Calculated properties

DFT-r2SCAN run on tetragonal HfTi2Ni4Sb4 (No. 121) finished: rms displacement at 298 K (Sb, c) = 0.067 Å, rms displacement at 298 K (Sb, perpendicular to c) = 0.069 Å
HSE06 with spin–orbit coupling run on monoclinic AgBSe2 (No. 15) finished: undoped Seebeck coefficient with scattering by density of states (900 K) = 357 μV/K
DFT-r2SCAN run on orthorhombic ScNbPt2Sn2 (No. 31) finished: static dielectric constant = 22.3
r2SCAN with spin–orbit coupling run on tetragonal silver aluminium diselenide (No. 115) finished: undoped Seebeck coefficient (900 K) = -540 μV/K
HSE06 with spin–orbit coupling run on monoclinic CaSn(PO4)2 (No. 12), CB electrons finished: Seebeck coefficient at 600 K (doping 1e+18 per cm³) = -535 μV/K, Seebeck coefficient at 600 K (doping 1e+19 per cm³) = -338 μV/K, Seebeck coefficient at 600 K (doping 1e+20 per cm³) = -158 μV/K, Seebeck coefficient at 600 K (doping 1e+21 per cm³) = -57 μV/K
HSE06 with spin–orbit coupling run on tetragonal La2HfN2Se2 (No. 139) finished: undoped Seebeck coefficient with scattering by density of states (900 K) = 8 μV/K
r2SCAN and HSE06 run on wurtz-kesterite Ag2FeSiS4 finished: electronic permittivity = 5.75, ionic permittivity = 2.43, refractive index = 2.40, birefringence = 0.086, reflectance below the gap = 0.169, electronic polarisability = 24.4 Å³ per formula unit
r2SCAN+rVV10 run on alpha-Rb2Te (Pnma) finished: rms displacement along one axis at 0 K (Rb) = 0.060 Å, rms displacement along one axis at 0 K (Te) = 0.051 Å
DFT-r2SCAN run on trigonal SrBiSbO6 (No. 163) finished: isochoric specific heat at 298 K = 0.336 J/(g K)
r2SCAN+rVV10 run on AgInSnSe4 (I-4), at 300 K finished: median free path (heat carriers) = 65 nm, median speed (heat carriers) = 1.6 km/s, median lifetime (heat carriers) = 34 ps
DFT-r2SCAN run on BiAlF6 (R-3) finished: strongest infrared line = 531 cm-1, strongest infrared line's intensity = 1357 km/mol, total infrared intensity = 3361 km/mol, highest polar longitudinal frequency = 692 cm-1
DFT-r2SCAN run on CoAsS (Pmn21), at 300 K finished: median free path (heat carriers) = 98 nm, median speed (heat carriers) = 3.5 km/s, median lifetime (heat carriers) = 25 ps
DFT-r2SCAN run on cubic Mg6GeO8 (No. 225) finished: mean on site force constant (Mg) = 187 N/m, mean on site force constant (Ge) = 483 N/m, mean on site force constant (O) = 222 N/m
r2SCAN with spin–orbit coupling run on trigonal Cu2MgS2 (No. 164) finished: undoped conductivity over relaxation time (a, 900 K) = 0.0018 ×10¹⁸ per Ω m s, undoped conductivity over relaxation time (c, 900 K) = 0.0026 ×10¹⁸ per Ω m s
DFT-r2SCAN run on orthorhombic La2BiCuS5 (No. 62) finished: rms displacement at 298 K (La, a) = 0.102 Å, rms displacement at 298 K (La, b) = 0.075 Å, rms displacement at 298 K (La, c) = 0.093 Å, rms displacement at 298 K (Bi, a) = 0.098 Å, rms displacement at 298 K (Bi, b) = 0.092 Å, rms displacement at 298 K (Bi, c) = 0.103 Å
r2SCAN with spin–orbit coupling run on triclinic CsBi2Br7 (No. 2), CB electrons finished: Seebeck coefficient at 600 K (doping 1e+18 per cm³) = -710 μV/K, Seebeck coefficient at 600 K (doping 1e+19 per cm³) = -511 μV/K, Seebeck coefficient at 600 K (doping 1e+20 per cm³) = -311 μV/K, Seebeck coefficient at 600 K (doping 1e+21 per cm³) = -94 μV/K